DFT results

HSE06 gives the neutral S_{Se} defect in a sheet of Pt2S3Se (36-atom cell) (remark: doubtful) a conduction band minimum below the vacuum level of 4.29 eV.